Computed values

When HfTiZr₂Ni₂Si₆ in Cm is calculated with r2SCAN (remark: doubtful: it includes the strain energy of another functional's geometry), the ΔEf is -0.44 eV/atom.